Calculated properties

initially clean m-WO3(001) after O → 2 F exchange at 3.7 O sites per nm², A = 1.08 nm² per surface cell by r2SCAN+rVV10 (remark: a rebuilt layer, which a real surface needn't reach) -> number of back bonds broken in the simulation cell 1
InGaZnO4 in a low-density amorphous state at 5.24 g/cm³, O atom (bonded to 1 Ga and 2 Zn; 3.03 Å from the defect) at an O vacancy holding two H (charge 0; as two H on metals; the missing O was bonded to 1 In, 1 Ga and 1 Zn; nearest metals Ga at 1.7 Å, Zn at 2.0 Å, In at 2.6 Å, Zn at 3.0 Å and In at 3.6 Å) by DFT-r2SCAN (remark: such values missed their lab check; a learned potential made the glass; includes a lasting rearrangement of the glass) -> C_Q(¹⁷O) 4.22 MHz, electric-field-gradient (EFG) asymmetry η 0.68
TiF4 on Al3Ti(110) with Al termination and an H precoverage of 17.1 per nm², lateral cell area: 1.4 nm² by rev-vdW-DF2 (remark: the search may have missed a lower arrangement of the layer) -> d(F_ads–Al_surf), shortest 1.83 angstrom, longest Ti-F bond length in the adsorbate 2.01 angstrom
BN (F-43m), recoiling N atom, bonded to 4 B, 184-atom cell at 0 K, kicked about 3° off [111], 68° from pointing at a bonded neighbour, on a line that passes 0.2 Å from the B atom 4.7 Å ahead, one trajectory after a recoil of 32.6 eV by r2SCAN molecular dynamics -> PKA displacement at t = 25.94 fs 2.42 angstrom, PKA displacement at t = 40.53 fs 2.67 angstrom, PKA displacement at t = 59.74 fs 2.12 angstrom, PKA displacement at t = 87.04 fs 1.88 angstrom, PKA displacement at t = 130.66 fs 2.48 angstrom
4H-SiC, vanadium dopant on a silicon site adjacent to the carbon vacancy, C(h) and Si(h) sites, total moment 1 μB at q = +2 and 2 μB at q = +1, metastable geometry at q = +2 by DFT-HSE06 -> ΔQ (+2/+1) 0.97 amu^½ Å, maximum ionic displacement between the +2 and +1 charge states 0.10 angstrom
a 3-atom Ti cluster on bare monoclinic HfO2(-111), unreacted with the surface by rev-vdW-DF2 (remark: the same calculation in r2SCAN+rVV10 missed its lab check) -> energy difference between heaped or upright and flat-lying structures (former minus latter) 1.60 eV
F-for-O substitution in amorphous In-Zn oxide with 1 In to every 2 Zn, site: O, original first shell: 3 Zn at 1.92/1.99/2.08 Å + 1 In at 2.10 Å by HISS (remark: a learned potential made the glass; not checked against measurements; one site in one model) -> Fermi level, counted upwards from the conduction band minimum, at which the ion takes two electrons and parts into a neutral O vacancy and a distant ion (charge +1) 0.27 eV
otherwise clean Si(001)-2×1 in which one Ge atom sits in the nearest like top site that has no bond to the site, reaction SiH2Cl* → SiHCl* + H* (decomposition of an adsorbed fragment; the group's H moves to a surface Si atom that is three or more bonds from its site, and its Si atom bonds to a surface Ge atom that is two bonds from its site) at the two atoms of one dimer (Si-SiH2Cl and Si-Cl), lateral cell area of 2.36 nm² by transition-state theory on r2SCAN+rVV10 (remark: this method missed its lab check on barriers; a bare dimer is flat rather than buckled in some state; a spin crossing wasn't calculated; a structure isn't fully relaxed; the reference surface relaxed to a lower form) -> log10 of the rate constant in s⁻¹ at 400 °C 6.0, log10 of the rate constant in s⁻¹ at 600 °C 7.6, log10 of the rate constant in s⁻¹ at 800 °C 8.6, log10 of the rate constant in s⁻¹ at 1000 °C 9.3
o-phase Hf0.5Zr0.5O2(100) on an amorphous Al2O3 layer, added O atom (bonded to 1 O at 1.45 Å and 1 Al at 1.81 Å with an angle of 96°; 4.1 Å into the amorphous Al2O3 from the interface) at interstitial O (charge 0; 4.1 Å into the amorphous Al2O3 from the interface) in a stack by DFT-HSE06 (remark: one small model of the interface; the alloy is an ordered stand-in; a lower structure may be missing) -> net charge on O from ground-state IAO population analysis -0.48 e
polar orthorhombic (Pca21) HfO2 with Ca on 6.25% of the cation sites and Ta on 12.5% of the cation sites, fully relaxed, single Hf26Ta4Ca2O64 SQS by DFT-r2SCAN (remark: not checked against measurements) -> a-axis length 5.255 angstrom, lattice constant b 5.028 angstrom, cell length c 5.070 angstrom
amorphous ternary oxide containing indium and gallium in a mole ratio of 1 to 2, O atom (bonded to 3 In and 1 Ga; 2.67 Å from the defect) at an O vacancy (charge 0; the missing O was bonded to 1 In and 2 Ga; nearest metals Ga at 1.5 Å, In at 1.5 Å, Ga at 2.5 Å, Ga at 3.3 Å and In at 3.4 Å) by LAK on r2SCAN geometries (remark: such values missed their lab check; a learned potential made the glass) -> C_Q(¹⁷O) -2.98 MHz
hydroxylated hexagonal La2O3(0001) surface at a coverage of 10.0 OH nm⁻², Ti atom (in C4H13N2OTi; bonded to O and 2 N, and to 2 O of the surface) of the adsorbed product of the step O-Ti(NMe2)3* + H2O → O-Ti(NMe2)2(OH)* + HNMe2 (earlier: Ti(NMe2)4 binds at O-H and loses NMe2 as HNMe2), surface coverage 0.83 nm⁻² by r2SCAN on r2SCAN+rVV10 geometries (remark: one of several forms of this termination; the surface is metastable, as it has a lower form; the product may have lower forms; a little less sure, as it converged slowly) -> Bader atomic charge q(Ti) in the core-hole final state, hole charge counted 1.92 e, change in adsorbate Bader electron population from the ground state to the core-hole state (overestimates electron transfer) 0.46
gas-phase dissociative electron attachment e⁻ + Co(acac)(C4H6) → Co(C4H6) + acac⁻, acac: acetylacetonato, ligand: butadiene by r2SCAN-D4//ωB97X-D3(BJ) (remark: not checked against measurements; a ground state's spin is unsure) -> thermochemical reaction threshold ΔE(0 K) 1.79 eV
reaction Al(CH3CH(CH2)CH3)2(CH3O)* → Al(CH3CH(CH2)CH3)2* + CH3O* on Al-terminated D023-ZrAl3(110) by harmonic transition-state theory on RPBE//rev-vdW-DF2 -> log10(k_1/s⁻¹), forward step, T = 200 °C 6.8, log10(k_1/s⁻¹), forward step, T = 300 °C 8.0, log10(k_1/s⁻¹), forward step, T = 400 °C 8.8, base-10 logarithm of the per-site reverse rate constant in s⁻¹ at 300 °C and unit coverages 7.0, log₁₀ of the surface reaction probability per collision from the gas phase at 300 °C -6.5
gas-phase dissociative electron attachment e⁻ + Co(EtCp)H → Co(EtCp) + H⁻ by CCSD(T)//ωB97X-D3(BJ) (remark: not checked against measurements) -> thermochemical reaction threshold ΔE(0 K) 2.26 eV
perovskite BaZrO3 supercell of 8 formula units with 1 Zr replaced by Mg and another 2 by Nb, lowest-energy arrangement found, stress-free, space group P4/m, pseudocubic axes with a ≤ b ≤ c, single domain at 0 K, clamped strain by DFT-PBEsol (remark: the same calculation in r2SCAN+rVV10 missed its lab check) -> isotropic average of the static dielectric tensor 70.5, static κ along the a axis 70.1, static permittivity in the b direction 70.1, static dielectric constant along c 71.4
antipolar orthorhombic (Pbca) ZrO2 with Y on 6.25% of the cation sites and V on 6.25% of the cation sites, stress-free, one quasi-random Zr28Y2V2O64 cell by DFT-PBEsol (remark: not checked against measurements) -> calculated E_gap (counting any defect levels) 1.78 eV
HCHO(ads) on F-precovered Rh(111) with an F areal density of 11.9 × 10^14 cm⁻², lateral cell area: 1.01 nm² by rev-vdW-DF2 -> sum of net atomic Bader charges over the adsorbate 0.24 e, adsorption-induced work function change -1.09 eV, maximum harmonic vibrational wavenumber of the adsorbate 3027 1/cm
amorphous Al2O3 with 7.2 F per nm², C atom (bonded to 3 H and C; one of 2 alike) of intact adsorbed iPrOH, coverage 0.90 per nm² by PBEsol ΔSCF on r2SCAN+rVV10 geometries (remark: not checked against measurements; one small patch, and a learned potential made the glass; the surface is metastable, as it has a lower form) -> C 1s BE shift relative to C bonded to 3 H and C in isolated gas-phase IPA, 2-atom average 0.79 eV
Si(100)-(2×1), with one H on each dimer atom, band of the C-C stretch of CH2 bonded to C and Si (mixed with the rock of CH3 bonded to C; wag of CH2 bonded to C and Si; the higher in wavenumber of 2 such; one mode per cell) at the reacting site after the step Si-H* + Si(nPr)Cl3 → Si-Si(nPr)Cl2* + HCl, 1.2 nm² cell by r2SCAN+rVV10 (remark: the product may have lower forms) -> mean bond length ⟨r⟩ of the stretching bonds 1.532 angstrom, Cartesian spring constant between the bonded atoms along the internuclear axis 16.7 eV/Å², weight of the assigned motion in the band 38 %
reaction Ru(acac)3* → Ru(CH3C(O)CC(CH3)O)(acac)2* + H* on Al-terminated RuAl(100) precovered with 4.3 C2H5 per nm², 1.61 nm² cell, acac: acetylacetonate by harmonic transition-state theory on RPBE//rev-vdW-DF2 (remark: may be too fast, as any rise to the separated fragments isn't counted) -> log10 γ (reaction probability per gas-phase collision with the surface, no blocking by the layer, 300 °C) -65.3
amorphous ternary oxide containing indium and gallium in a mole ratio of 2 to 1, O atom (neighbours Ga at 1.98 Å (which has 5 O), In at 2.11 Å (6 O), In at 2.16 Å (6 O), In at 2.19 Å (6 O)), defect-free, melt-quenched sample 5, broadened by 1 eV, energy scale aligned to the experimental peak of ZnO by r2SCAN with a full core hole (remark: such values missed their lab check; a learned potential made the glass) -> rising-edge energy at 0.25 Mb in the O K-edge absorption spectrum 532.33 eV, centre of gravity of the oxygen K-edge X-ray absorption spectrum over 528–548 eV 538.51 eV, photon energy of the 1st of 3 absorption maxima at the oxygen K edge 534.2 eV, absorption peak position E_peak at the O K edge (peak 2 of 3) 538.4 eV, position of the 3rd of 3 oxygen K-edge X-ray absorption peaks 540.3 eV
CHCCHCHC* on Ir(100) by rev-vdW-DF2 (remark: this method missed its lab check) -> formation energy (reference species: CH4(g), H2(g)) 3.89 eV
cluster of 5 Sn atoms on a single layer of 1T-HfS2, putative global minimum, unreacted with the surface by r2SCAN+rVV10 (remark: this method missed its lab check) -> energy released per atom when isolated adatoms aggregate into the cluster (positive if exothermic) 0.64 eV, binding energy of one atom to the rest of the adsorbed cluster, relative to an isolated adatom (positive if bound) 0.58 eV, mean adsorption energy per atom relative to free atoms (positive = exothermic) 2.63 eV, dissociation energy into adsorbed 3-atom and 2-atom clusters 2.01 eV
monoclinic ZrO2(-111) hydroxylated with 2.3 terminal and 2.3 bridging OH plus 2.3 H2O per nm², etch step *Zr + *OH + HF(g) + NH3(g) → *Zr-F + H2O(g) + NH3(g) (HF turning OH into H2O, with NH3 as the proton's relay), 1.33 nm² slab model by HSE06-D3(BJ)//r2SCAN+rVV10 (remark: not checked against measurements; a better way to the gas may need less; a higher saddle may lie on the way; the saddle covers only a later part of the step) -> effective activation energy E_a,eff (largest rise from any state to any subsequent state, desorption included) 1.87 eV
CH2 adsorbed on Al/Rh-terminated RhAl(110) precovered with 7.9 CH3 per nm², 1.01 nm² cell by rev-vdW-DF2 -> sum of net atomic Bader charges over the adsorbate -0.93 e, adsorption-induced work function change -0.27 eV, maximum harmonic vibrational wavenumber of the adsorbate 2903 1/cm
Ga2O3 in the amorphous state, H atom (of a hydroxyl; nearest O at 1.009 and 1.60 Å; its O has Ga at 1.86 Å (which has 4 O), Ga at 1.95 Å (5 O)) at an O vacancy holding two H (charge +2; as one H on metal and a hydroxyl; the missing O was bonded to 3 Ga; nearest metals Ga at 1.7 Å, Ga at 2.1 Å, Ga at 2.9 Å, Ga at 3.3 Å and Ga at 3.4 Å) by LAK on r2SCAN geometries (remark: such values missed their lab check, which had only other elements; a learned potential made the glass) -> ²H QCC (C_Q) 0.170 MHz, electric-field-gradient (EFG) asymmetry η 0.07
wurtzite GaN (No. 186), manganese dopant on a gallium site adjacent to the nitrogen vacancy, charge -1, spin 2, about C1 symmetry, nucleus: Mn with 3 N at 2.10 to 2.14 Å, part of the defect and with the most spin by DFT-HSE06 (remark: may be spin-contaminated) -> ∫(ρ↑ − ρ↓) dV over the atom's Voronoi cell 4.295 electrons, local s-channel spin population (PAW-sphere projection) 0.030 electrons, p-projected spin magnetization within the atom's PAW sphere 0.052 electrons, d-orbital spin population in the atom's PAW sphere 4.074 electrons
dissociation of adsorbed Mo(CH2CHCHCH2)3 into adsorbed Mo(CH2CHCHCH2)2(CH2CHCHCH) and H on H-precovered Mo(110) (11.4 H atoms per nm²), lateral cell area: 1.75 nm² by RPBE//rev-vdW-DF2 (remark: the barrier may be far too high, as the path may not begin at the reactant's lowest pose; the clean surface was searched harder than the layer) -> E_TS(covered) − E_TS(clean), both relative to the gas phase 4.47 eV
aqueous conversion of [NbO(C10H13N2O8)(H2O)] (distorted pentagonal bipyramidal, singlet, ligand bound by 2 amine N and 3 carboxyl O, protonated at carboxyl O) to [Nb(C10H12N2O8)(OH)] (pentagonal bipyramidal, singlet, ligand bound by 2 amine N and 4 carboxyl O), balanced by liquid water; ligand, in any protonation state: ethylenediaminetetraacetate by PBE0-D3(BJ)/SMD//B3LYP-D4 with no outer waters (remark: not checked against measurements) -> ΔG°(25 °C) -21.6 kJ mol⁻¹
fluorinated bixbyite In2O3(111) with a bridging fluorine density of 3.4 × 10¹⁴ cm⁻², C atom (in C5H7O2; bonded to 3 H and C; one of 2 alike) of reacted acetylacetone (enol) (split into C5H7O2 (on In) and H (on O)), surface coverage 0.56 nm⁻² by r2SCAN+rVV10 (remark: other products may be lower) -> shortest C–H bond length 1.09 angstrom, longest C–H bond length 1.10 angstrom, carbon–carbon bond length 1.50 angstrom, height h above the top non-H atom of the adsorbate-free slab 1.9 angstrom
Hf0.5Zr0.5O2:Al (Pca2₁, 12.5% cation-site substitution, 3.12% of O sites vacant for charge balance), Hf14Zr14Al4O62 SQS supercell, one configuration, matched to the polar phase's (111) plane at 0% biaxial strain, own lowest-energy orientation by r2SCAN+rVV10 (remark: the best-oriented polar phase is strongly distorted) -> average AIM (Bader) charge of Al 2.59 e, average AIM (Bader) charge of Hf 2.72 e, average AIM (Bader) charge of Zr 2.68 e, average AIM (Bader) charge of O -1.39 e